Computed values

With HISS, we obtain for monoclinic CoCa5O6 (C2/m) a calculated widest DOS gap near the Fermi level EF of 5.539 eV, a calculated energy separation between the highest filled and lowest empty states of 5.539 eV and a highest spin magnetic moment among all atomic sites of 2.765 μB.

With r2SCAN+D3(BJ)-ATM, we obtain for monoclinic ScLiI4 (C2/m) a calculated widest DOS gap near the Fermi level EF of 1.838 eV and a calculated energy separation between the highest filled and lowest empty states of 1.838 eV.

Calculations on an antimony substitutional on tin (site 2 of 2) in a sheet of PtSn2HfSe8 (1 out of 6) with DFT-PBEsol yield a calculated widest DOS gap near the Fermi level EF of 0.312 eV and a calculated energy separation between the highest filled and lowest empty states of 0.000 eV.

With r2SCAN+rVV10, we obtain for the neutral potassium self-interstitial in trigonal Mo2FeKO8 (P-3m1) (36 atoms per supercell) a calculated widest DOS gap near the Fermi level EF of 1.915 eV and a calculated energy separation between the highest filled and lowest empty states of 0.000 eV.

With DFT (LDA), we obtain for orthorhombic InBiZnS4 (Imma) a calculated widest DOS gap near the Fermi level EF of 0.268 eV and a calculated energy separation between the highest filled and lowest empty states of 0.268 eV.

With DFT-HSE06, we obtain for a 2D sheet of SrGe2I6 a calculated widest DOS gap near the Fermi level EF of 3.084 eV and a calculated energy separation between the highest filled and lowest empty states of 3.084 eV.

Calculations on In2Al4As3Sb3 (P3m1) with r2SCANh yield a calculated widest DOS gap near the Fermi level EF of 0.653 eV and a calculated energy separation between the highest filled and lowest empty states of 0.653 eV.

With DFT-PBEsol, we obtain for a zinc substitutional on silicon in tetragonal SiS2 (I-42d) (1 out of 8) a calculated widest DOS gap near the Fermi level EF of 2.556 eV and a calculated energy separation between the highest filled and lowest empty states of 0.000 eV.